Calculated properties

r2SCAN predicts that La4Ge2Bi (space group I-42d) has a nearest neighbours (La–Ge) of 3.05 Å and a nearest neighbours (La–Bi) of 3.27 Å.
r2SCAN gives Zr$_5$TiIn$_4$ (space group P4/mmm) a nearest neighbours (Zr–Ti) of 3.04 Å, a nearest neighbours (In–In) of 3.13 Å and a nearest neighbours (Zr–Zr) of 3.13 Å.
r2SCAN predicts that HoPdBi (space group F$\bar{4}$3m) has a nearest neighbours (Ho–Pd) of 2.88 Å and a nearest neighbours (Pd–Bi) of 2.88 Å.
r2SCAN predicts that CoSbSe (space group Pmn2$_1$) has a nearest neighbours (Co–Se) of 2.40 Å and a nearest neighbours (Co–Sb) of 2.49 Å.
r2SCAN predicts that CaCr2B6 (space group Immm) has a nearest neighbours (B–B) of 1.76 Å, a nearest neighbours (Cr–B) of 2.13 Å and a nearest neighbours (Ca–B) of 2.84 Å.
r2SCAN gives Na4ThW4O16 (space group I41/a) a nearest neighbours (W–O) of 1.75 Å, a nearest neighbours (Na–O) of 2.33 Å and a nearest neighbours (Th–O) of 2.41 Å.
r2SCAN predicts that MgAg$_{12}$Zn$_6$ (space group R$\bar{3}$) has a nearest neighbours (Ag–Zn) of 2.77 Å and a nearest neighbours (Mg–Ag) of 2.88 Å.
r2SCAN gives Hf$_6$CrIn$_2$ (space group P$\bar{6}$2m) a nearest neighbours (Hf–Cr) of 2.67 Å and a nearest neighbours (Hf–In) of 3.06 Å.
r2SCAN gives Sr$_3$Al$_2$HfO$_8$ (space group P$\bar{3}$m1) a nearest neighbours (Al–O) of 1.69 Å, a nearest neighbours (Hf–O) of 2.06 Å and a nearest neighbours (Sr–O) of 2.25 Å.
r2SCAN+U predicts that Sr$_4$CaYCu$_4$Co$_2$O$_{14}$ (space group C2/m) has a nearest neighbours (Co–O) of 1.78 Å, a nearest neighbours (Cu–O) of 1.91 Å, a nearest neighbours (Y–O) of 2.39 Å, a nearest neighbours (Sr–O) of 2.42 Å and a nearest neighbours (Ca–O) of 2.45 Å.
r2SCAN+rVV10 gives C$_5$H$_6$N$_{10}$O (space group P$\bar{1}$) a nearest neighbours (H–N) of 1.01 Å, a nearest neighbours (C–N) of 1.30 Å and a nearest neighbours (O–N) of 1.35 Å.
r2SCAN+U predicts that Pb$_2$MnReO$_6$ (space group I4mm) has a nearest neighbours (Re–O) of 1.77 Å, a nearest neighbours (Mn–O) of 2.01 Å and a nearest neighbours (Pb–O) of 2.46 Å.
r2SCAN gives Al2O3 (space group Pbca) a nearest neighbours (Al–O) of 1.83 Å.
r2SCAN predicts that Nb$_2$Co$_2$GaSb (space group I$\bar{4}$2d) has a nearest neighbours (Nb–Co) of 2.46 Å, a nearest neighbours (Co–Ga) of 2.51 Å and a nearest neighbours (Co–Sb) of 2.52 Å.
r2SCAN+rVV10 predicts that C$_8$H$_{21}$NO$_4$S (space group P$\bar{1}$) has a nearest neighbours (H–O) of 1.00 Å, a nearest neighbours (H–N) of 1.03 Å, a nearest neighbours (C–H) of 1.09 Å and a nearest neighbours (O–S) of 1.45 Å.
r2SCAN gives CaCu$_4$As$_3$ (space group P4/mmm) a nearest neighbours (Cu–As) of 2.43 Å and a nearest neighbours (Ca–As) of 3.17 Å.
r2SCAN+U+rVV10 gives NH4FeCl3 (space group P1) a nearest neighbours (N–H) of 1.02 Å, a nearest neighbours (H–Cl) of 2.26 Å and a nearest neighbours (Fe–Cl) of 2.42 Å.
r2SCAN gives Ce2MnScS6 (space group R3) a nearest neighbours (Mn–S) of 2.53 Å, a nearest neighbours (Sc–S) of 2.54 Å and a nearest neighbours (Ce–S) of 2.77 Å.
r2SCAN gives Ba5Rh2Au (space group I4/mcm) a nearest neighbours (Rh–Rh) of 2.87 Å, a nearest neighbours (Ba–Rh) of 3.21 Å and a nearest neighbours (Ba–Au) of 3.61 Å.
r2SCAN predicts that CaAuIn (space group P-62m) has a nearest neighbours (Au–In) of 2.86 Å and a nearest neighbours (Ca–Au) of 3.12 Å.
r2SCAN gives TiCo3Zn2 (space group Cmmm) a nearest neighbours (Co–Zn) of 2.48 Å and a nearest neighbours (Ti–Co) of 2.49 Å.
r2SCAN gives Mn$_5$Si$_2$ (space group P4$_1$2$_1$2) a nearest neighbours (Mn–Mn) of 2.28 Å and a nearest neighbours (Mn–Si) of 2.35 Å.
r2SCAN gives Ag$_7$Zn$_5$In (space group Imm2) a nearest neighbours (Zn–Zn) of 2.58 Å, a nearest neighbours (Ag–Zn) of 2.64 Å, a nearest neighbours (Ag–Ag) of 2.77 Å and a nearest neighbours (Ag–In) of 3.12 Å.
r2SCAN+rVV10 predicts that CsScNpS5 (space group Cmcm) has a nearest neighbours (S–S) of 2.08 Å, a nearest neighbours (Sc–S) of 2.56 Å, a nearest neighbours (Np–S) of 2.75 Å and a nearest neighbours (Cs–S) of 3.49 Å.